First-principles data

When P incorporated on the N sublattice adjacent to a N interstitial in wurtzite gallium(III) nitride (charge +1, C1 symmetry, local vibrational mode: the 5th highest of 6 found about its light atoms, in a phonon gap) is calculated with r²SCAN (remark: its lab check passed, but had no case like this), the harmonic vibrational frequency is 492 cm⁻¹, the localised-mode wavenumber in the harmonic approximation for ¹⁵N rather than ¹⁴N on the defect's N site is 491 cm⁻¹ and the mode wavenumber in the harmonic approximation (one N 1.74 Å from the defect's P labelled as ¹⁵N rather than ¹⁴N) is 483 cm⁻¹.